Computed values

formula; symmetry; system; theory; remark; calculated band gap [eV]
tetragonal IrFe8 (100); I4/mmm; t_film = 8.5 Å; DFT (PBEsol); -; 0.00
hexagonal Cr6ZrGe6 (10-11); P6/mmm; t_film = 7.6 Å; DFT (r2SCAN); doubtful; 0.00
orthorhombic NiNbB2; Pnma; -; DFT (r2SCAN); -; 0.00
rhombohedral TaHf2Se6; R-3; -; rev-vdW-DF2; -; 0.00